Computed values

Zr4ZnSn (I422) by mBEEF => electronic density of states near the Fermi level (within about 0.2 eV) 1.049 states/eV per atom
CaScSeTe (R3m), on the lattice of CaYTeSe by HSE03 => electronic density of states near the Fermi level (within about 0.2 eV) 0.522 states/eV per atom, avg. Fermi velocity vF 4.261 10⁵ m/s
AuNZr₃ (Pm3̄m) by r2SCAN+SOC => electronic density of states near the Fermi level (within about 0.2 eV) 0.611 states/eV per atom
AlCuIrTa (Pmmm) by WC => electronic density of states near the Fermi level (within about 0.2 eV) 0.542 states/eV per atom, avg. Fermi velocity vF 5.364 10⁵ m/s
NbRu2Mo5 (I4/mmm) by rev-vdW-DF2 => electronic density of states near the Fermi level (within about 0.2 eV) 1.225 states/eV per atom
Y2AlSi2 (Immm), -0.5% biaxial strain in the (001) plane by r²SCAN => electronic density of states near the Fermi level (within about 0.2 eV) 0.447 states/eV per atom, energy difference ΔE with respect to the unstrained lattice 0.602 meV/atom, direction-averaged in-plane stress σip (positive for tension) -0.924 GPa
Au₂BO₄Sc (I4̄) by GGA-PBEsol => electronic density of states near the Fermi level (within about 0.2 eV) 0.245 states/eV per atom
1T-titanium diselenide (P3̄m1), +4.5% shear strain between [1-100] and [0001] by LDA => electronic density of states near the Fermi level (within about 0.2 eV) 0.342 states/eV per atom, avg. Fermi velocity vF 3.646 10⁵ m/s
Ta₂W₃Zr (P4/mmm), on the lattice of ZrTa2Nb3 by MS1 => electronic density of states near the Fermi level (within about 0.2 eV) 1.036 states/eV per atom
zirconium monogermanide (ZrGe) (Cmcm), on the lattice of ZrSi by r²SCAN => electronic density of states near the Fermi level (within about 0.2 eV) 0.279 states/eV per atom, avg. Fermi velocity vF 4.706 10⁵ m/s
Pb₇Si (P4̄3m) by LDA => electronic density of states near the Fermi level (within about 0.2 eV) 0.283 states/eV per atom
delafossite CoO₂Pt by HSE12s => electronic density of states near the Fermi level (within about 0.2 eV) 0.057 states/eV per atom
Ca₅Ga (P4/mmm) by GGA-PBEsol => electronic density of states near the Fermi level (within about 0.2 eV) 0.988 states/eV per atom, Voigt–Reuss–Hill shear modulus 14.71 GPa, Young's modulus E in the Hill approximation 36.23 GPa, elastic tensor component C11 49.92 GPa, elastic tensor component C12 2.48 GPa, elastic tensor component C13 16.64 GPa
Y3CoAl3Si2 (P-62m) by SG4 => electronic density of states near the Fermi level (within about 0.2 eV) 0.280 states/eV per atom, Voigt–Reuss–Hill shear modulus 79.30 GPa, Young's modulus E in the Hill approximation 189.3 GPa, elastic tensor component C11 184.2 GPa, elastic tensor component C12 48.20 GPa, elastic tensor component C13 67.97 GPa
Co₄PdPt (P2/m) by N12 => electronic density of states near the Fermi level (within about 0.2 eV) 0.940 states/eV per atom, electron spin polarization in an energy window around EF -63.80 %, largest single-site spin moment (m_max) 1.717 Bohr magnetons
N₄Y₅ (R3̄m) by optB88-vdW => electronic density of states near the Fermi level (within about 0.2 eV) 0.273 states/eV per atom
B₄ScTi (P6/mmm) by HSE => electronic density of states near the Fermi level (within about 0.2 eV) 0.203 states/eV per atom
As₂Li₃Sc (P3̄m1) by r2SCAN+SOC => electronic density of states near the Fermi level (within about 0.2 eV) 0.037 states/eV per atom
La2ScSn2 (Immm), on the lattice of La2ScGe2 by HSE => electronic density of states near the Fermi level (within about 0.2 eV) 0.619 states/eV per atom
C₄TaV₂W (P3m1) by r2SCAN+SOC => electronic density of states near the Fermi level (within about 0.2 eV) 0.765 states/eV per atom
MgCuGa (P-62m), on the lattice of MgCuAl by r2SCAN+SOC => electronic density of states near the Fermi level (within about 0.2 eV) 0.302 states/eV per atom
C₄HfNbSi₂ (P3m1), -0.75% biaxial strain in the (0001) plane by mBEEF => electronic density of states near the Fermi level (within about 0.2 eV) 0.357 states/eV per atom, energy difference ΔE with respect to the unstrained lattice 1.721 meV/atom, direction-averaged in-plane stress σip (positive for tension) -2.790 GPa
ordered Sn₀.₅Si₀.₁₂₅Ge₀.₃₇₅ (Pmm2) by LDA => electronic density of states near the Fermi level (within about 0.2 eV) 0.129 states/eV per atom
GeNi₇ (Fm3̄m), +3.6% biaxial strain in the (001) plane by WC => electronic density of states near the Fermi level (within about 0.2 eV) 1.376 states/eV per atom, electron spin polarization in an energy window around EF -59.19 %, largest single-site spin moment (m_max) 0.553 Bohr magnetons
ordered W₀.₅Mo₀.₅Pt (P4/mmm) by HSE03 => electronic density of states near the Fermi level (within about 0.2 eV) 0.626 states/eV per atom, avg. Fermi velocity vF 5.509 10⁵ m/s
Sr2AuCu (Fm-3m) by GGA-PBEsol => electronic density of states near the Fermi level (within about 0.2 eV) 0.736 states/eV per atom, avg. Fermi velocity vF 5.773 10⁵ m/s, Voigt–Reuss–Hill shear modulus 19.50 GPa, Young's modulus E in the Hill approximation 50.25 GPa, elastic tensor component C11 63.56 GPa, elastic tensor component C12 27.65 GPa
GaScTa (P4/nmm) by HSE12s (remark: doubtful) => electronic density of states near the Fermi level (within about 0.2 eV) 0.312 states/eV per atom
La2LuSnN (P4/mmm) by vdW-DF => electronic density of states near the Fermi level (within about 0.2 eV) 0.852 states/eV per atom
Ge₂Si₄Ta₃ (C222) by LDA => electronic density of states near the Fermi level (within about 0.2 eV) 0.367 states/eV per atom
SrCuRuGe2 (I-4m2) by r2SCAN+rVV10 => electronic density of states near the Fermi level (within about 0.2 eV) 0.587 states/eV per atom
CdPd₂Pt (P4/mmm), on the lattice of PtPd2In by r²SCAN => electronic density of states near the Fermi level (within about 0.2 eV) 0.872 states/eV per atom, avg. Fermi velocity vF 3.597 10⁵ m/s
GaIn₂SbTe₆ (Pm) by r²SCAN => electronic density of states near the Fermi level (within about 0.2 eV) 0.208 states/eV per atom